Calculated properties

| Compound | Space group | System | Functional | Remark | Result |
|---|---|---|---|---|---|
| bare Ru(0001) | - | band of the antisymmetric C-H stretch of CH2 bonded to C and three Ru (one mode per cell) at the reacting site before the step ZnEt* → Zn* + Et* (earlier: ZnEt2 dissociates at its bond to Et), 1.0 nm² cell | DFT (PBEsol) | - | average length of the stretching bonds 1.186 Å |
| Ti₅Si₃ | P6₃/mcm, #193 | N at a vacancy of Si near Si on Ti's site, replacing one 4d Ti atom | DFT (r2SCAN) | not checked against measurements; probably only metastable against splitting into two defects | formation energy relative to that of interstitial N next to a vacancy of Ti, vacancy on the 4d Ti site -0.42 eV |
| NbOI₂-structured monolayer NbOBr₂ | - | at +2% strain along the metal-oxygen chain axis with the other axis held, in a form with no polar shift, on the polar form's lattice | DFT (PBEsol) | not checked against measurements | E − E_polar 122.78 meV per 8-atom cell |
| wurtzite GaN | - | tungsten interstitial (Wᵢ), charge 0, atom: N with 1 W at 1.81 Å and 2 Ga at 1.86 to 1.98 Å, 1.8 Å from the defect | r2SCAN ΔSCF | such values missed their lab check; metastable, as the same atoms form a lower defect | N 1s binding energy shift with respect to the pristine bulk -0.67 eV; N 1s BE shift due to initial-state effects, relative to the perfect lattice -0.41 eV; final-state relaxation contribution to the N 1s BE shift from the perfect-lattice value -0.26 eV |
| the reaction MoO2F2* → MoOF2* + O* on Mo(110) precovered with 14.3 Al per nm² | - | 1.12 nm² cell | harmonic transition-state theory on r2SCAN+rVV10//rev-vdW-DF2 | the same calculation in rev-vdW-DF2 missed its lab check on clean surfaces' barriers; may be too fast, as any rise to the separated fragments isn't counted | log10 of the reaction probability per gas-surface collision at 300 °C 0.0 |
| ZrN(100)-supported Ta_6 cluster (bare support) | - | unreacted with the surface | DFT (PBEsol) | the same calculation in r2SCAN+rVV10 missed its lab check; a larger cell may hold a lower, longer shape | flat-lying to heaped or upright conversion energy 0.96 eV |
| intermediate of the gas-phase protolysis Ti(CH3)2Cp2 + HI → Ti(CH3)2CpI + CpH | - | singlet, whose only reacting bonds are the old Ti-C and the new H-C | PBE0-D3(BJ)//ωB97X-D3(BJ) | not checked against measurements | ΔH(298 K) relative to separated reactants 87.9 kJ mol⁻¹ |
| In₂O₃ glass | - | reaction In-O + NH3 → In-NH2 + H-O of one molecule with one In-O bond, at one 2.15 Å bond picked for a low product, with the attacked In bonded to 6 O, and the leaving O to 4 In at angles of 95°, 103° and 124° to the bond | r2SCAN+rVV10 | not checked against measurements; a learned potential made the glass; the search is unsure in glasses with a metal | energy of the pre-reaction complex relative to the gas-phase molecule and the bare glass 0.84 eV |
| amorphous oxide with a metal composition of In:Ga:Zn = 4:1:1 | - | In atom (neighbours O at 2.14, 2.16, 2.17, 2.22, 2.26 and 2.48 Å; nearest metal Zn at 3.18 Å), defect-free, quenched sample 7 | LAK ΔSCF on r2SCAN geometries | not checked against measurements; a learned potential made the glass | ΔBE(In 3d) relative to the In mean in the defect-free film 0.63 eV |
| Sb interstitial in a-Ru₃₇Ta₃₇N₂₆ | - | relaxed from the largest voids, mean over sites | RPBE on r2SCAN geometries | not checked against measurements; a learned potential made the glass | solution energy with respect to elemental bulk Sb 0.98 eV |
| HfF₄ (100) surface | - | reaction Hf(en)* + 4 F* → Hf vacancy + HfF4(en)(g) (en = ethylenediamine) at a top Hf atom (originally bonded to 6 F), 1.52 nm² cell | ωB97M-V//r2SCAN+rVV10 | not checked against measurements | E_des of the etch product 4.64 eV |
| wurtzite AlN(0001) film sandwiched between two Pt(111) electrodes under short-circuit boundary conditions | - | 8 cation planes thick, fcc Pt strained to fit the film, abrupt single-domain model, with 1/3 N removed for each outermost cation at its top interface, polarized toward the top interface | RPBE on r2SCAN+rVV10 geometries | not checked against measurements; an electrode reconstructed; an electrode reconstructed in the reference capacitor | top-interface n-type SBH change from its stoichiometric value -1.87 eV |
| adsorbate-free Ir(111) | - | surface Ir atom (bonded to 9 Ir, and to C and Ru of the adsorbate; 0.2 Å above the adsorbate-free surface's top heavy atom) beside intact adsorbed RuCp2, coverage 0.98 per nm² | r2SCAN ΔSCF on r2SCAN+rVV10 geometries | its lab check passed, but had no case like this; partly dissociated, with a bond stretched by over 18%; at best metastable, as a reacted form is lower | Ir 4f7/2 BE (vs. E_F, one-point calibration to experiment) 60.41 eV; Ir 4f7/2 relative binding energy (substrate line set to zero) -0.40 eV; initial-state contribution to the Ir 4f7/2 core-level shift relative to the substrate peak -0.52 eV; core-hole screening contribution to the Ir 4f7/2 BE shift relative to the substrate signal 0.12 eV |
| the reaction MoH2Cp2* + H* → MoHCp2* + H2* on Mo/N-terminated β-Mo2N(001) | - | - | harmonic transition-state theory on rev-vdW-DF2 | this method missed its lab check on barriers; an adsorbate's ring lies on the surface, and has nearly left its metal; only an estimate, as no saddle converged | common logarithm of the rate constant of the forward reaction in s⁻¹ per site, at 200 °C and unit coverages -13.5; common logarithm of the rate constant of the forward reaction in s⁻¹ per site, at 300 °C and unit coverages -8.8; common logarithm of the rate constant of the forward reaction in s⁻¹ per site, at 400 °C and unit coverages -5.6; log10(k_rev/s⁻¹) at 300 °C, per site at unit coverages -3.4 |
| amorphous gallium zinc oxide with an atomic Ga:Zn ratio of 1:5 | - | O atom (bonded to 1 Ga and 3 Zn at 1.88 to 2.01 Å), defect-free, quenched sample 3 | HSE06 on r2SCAN geometries | such values missed their lab check; a learned potential made the glass | ¹⁷O quadrupole coupling constant (C_Q) 1.50 MHz |
| one C atom on free-standing graphene with a Stone-Thrower-Wales defect | - | at the transition state for passing through | r2SCAN+rVV10 | bonds of the sheet break open; changing places with one of the sheet's atoms may be far easier | separation from the middle plane of the host sheet 1.10 Å; net atomic charge of C from Bader analysis -0.12 e; atomic magnetic moment of C, integrated over the PAW sphere 0.00 Bohr magnetons; shortest distance from the guest C to the sheet's C 1.39 Å; maximum displacement of the membrane atoms 0.55 Å; substrate deformation energy 4.20 eV |